Computed values

HfSiO4 (I4_1/amd, No. 141), defect pair of a La-on-Hf substitution and a P-on-Si substitution, charge 0, atom: O with 1 P at 1.53 Å, 1 Hf at 2.24 Å and 1 La at 2.51 Å, 1.5 Å from the defect
functional: DFT (r2SCAN)
Bader charge of O (ground state): -1.50 e
change in the Bader charge of O (from the perfect crystal): -0.02 e

aminated monoclinic HfO2(001), with 3.8 bridging NH2 and 3.8 bridging OH per nm², O atom (bonded to H and O; accepting an H bond from N, donating an H bond to O) of intact adsorbed H2O2, coverage 0.95 per nm²
functional: r2SCAN on r2SCAN+rVV10 geometries
remark: the surface is metastable, as it has a lower form
Bader charge of O (ground state): -0.69 e

clean bixbyite In2O3(111) surface, O atom (bonded to C, and to 2 In of the surface) of intact adsorbed HCOOH, surface coverage 0.56 nm⁻²
functional: r2SCAN on r2SCAN+rVV10 geometries
remark: at best metastable, as a reacted form is lower; a bond of the surface opens
Bader charge of O (ground state): -1.23 e
Bader charge of O (with the core hole, counting its charge): -0.75 e
adsorbate's gain of Bader electrons with the core hole (which overstates the charge transfer): 0.41

hydroxylated (1-102)-oriented α-Al2O3 slab with 4.1 singly coordinated and 4.1 bridging OH groups per nm², O atom (in C5H7O2; bonded to C, and to Al of the surface; accepting an H bond from O; O-C 1.28 Å, O-surface Al 1.86 Å) of reacted acetylacetone (enol) (split into C5H7O2 (on Al) and H (on O)), surface coverage 0.82 nm⁻²
functional: r2SCAN on r2SCAN+rVV10 geometries
remark: other products may be lower
Bader charge of O (ground state): -1.33 e
Bader charge of O (with the core hole, counting its charge): -0.79 e
adsorbate's gain of Bader electrons with the core hole (which overstates the charge transfer): 0.16

hydroxyl-covered anatase TiO2(001) with a terminal OH density of 4.7 × 10¹⁴ cm⁻², surface O atom (bonded to H and Ti, and to Al of the adsorbate; donating an H bond to O; 0.1 Å below the adsorbate-free surface's top heavy atom) beside the adsorbed product of the step O-H* + AlMe2(OiPr) → O-AlMe(OiPr)* + CH4, surface coverage 0.78 nm⁻²
functional: r2SCAN on r2SCAN+rVV10 geometries
remark: the real surface's full reconstruction is left out; the product may have lower forms
Bader charge of O (ground state): -1.41 e
Bader charge of O (with the core hole, counting its charge): -0.89 e

hexagonal La2O3 (P-3m1), Ge on La's site next to Ge on La's site, charge 0, atom: O with 2 Ge at 1.82 to 2.07 Å and 2 La at 2.63 Å, 1.8 Å from the defect
functional: DFT (r2SCAN)
Bader charge of O (ground state): -1.35 e
change in the Bader charge of O (from the perfect crystal): 0.02 e

HfZrO4 (Pc), W on Hf's site next to Y on Zr's site, polar orthorhombic phase, Hf and Zr in alternate (001) planes, charge +1
functional: DFT (r2SCAN)
Bader charge of O (one atom 0.9 Å from the defect's centre): -1.20 e
Bader charge of O (one atom 2.1 Å from the defect's centre, the lower in value of 2 sorts there): -1.32 e
Bader charge of O (one atom 2.1 Å from the defect's centre, the higher in value of 2 sorts there): -1.14 e
Bader charge of O (one atom 2.6 Å from the defect's centre): -1.25 e
Bader charge of O (one atom 2.7 Å from the defect's centre): -1.25 e
Bader charge of O (one atom 2.8 Å from the defect's centre): -1.34 e

monoclinic ZrO2 (P21/c), Al on Zr's site next to Cl on O's site, charge 0, on the O site with 3 Zr at 2.05 to 2.16 Å
functional: DFT (r2SCAN)
Bader charge of O (mean over 2 atoms 2.1 Å from the defect's centre): -1.39 e
Bader charge of O (one atom 2.3 Å from the defect's centre): -1.44 e
Bader charge of O (one atom 2.4 Å from the defect's centre): -1.44 e
Bader charge of O (one atom 2.7 Å from the defect's centre): -1.29 e
Bader charge of O (one atom 3.0 Å from the defect's centre): -1.45 e
Bader charge of Zr (one atom 3.2 Å from the defect's centre): 2.65 e

hydroxylated wurtzite ZnO(0001), with 5.6 bridging OH per nm², surface O atom (bonded to Zn, and to C of the adsorbate; accepting an H bond from O; 0.6 Å above the adsorbate-free surface's top heavy atom) beside intact adsorbed hexafluoroacetylacetone (enol), coverage 0.92 per nm²
functional: r2SCAN on r2SCAN+rVV10 geometries
remark: the slab has an unscreened polarization field; a bond of the surface opens
Bader charge of O (ground state): -1.25 e
Bader charge of O (with the core hole, counting its charge): -0.73 e

bixbyite Y2O3, defect pair of a N-on-O substitution and a Si-on-Y substitution, -2 charge state, on the yttrium site with 6 oxygen neighbors between 2.25 and 2.33 Å
functional: DFT (r2SCAN)
Bader charge of O (one atom 2.0 Å from the defect's centre): -1.59 e
Bader charge of O (one atom 2.1 Å from the defect's centre): -1.59 e
Bader charge of Y (mean over 2 atoms 3.0 Å from the defect's centre): 2.15 e
Bader charge of O (one atom 3.0 Å from the defect's centre): -1.43 e
Bader charge of Y (one atom 3.3 Å from the defect's centre): 2.18 e
Bader charge of O (one atom 3.3 Å from the defect's centre): -1.42 e

quartz-type GeO2, defect pair of a Hf-on-Ge substitution and a Ge vacancy, charge 0, atom: O with 1 Ge at 1.72 Å and 1 Hf at 2.01 Å, 2.0 Å from the defect
functional: DFT (r2SCAN)
Bader charge of O (ground state): -1.27 e
change in the Bader charge of O (from the perfect crystal): -0.01 e

cuprite (Cu2O), defect pair of a Zn-on-Cu substitution and a Cu vacancy, charge 0, atom: O with 3 Cu at 1.86 to 1.87 Å and 1 Zn at 2.02 Å, 1.6 Å from the defect
functional: DFT (r2SCAN)
Bader charge of O (ground state): -1.13 e
change in the Bader charge of O (from the perfect crystal): -0.03 e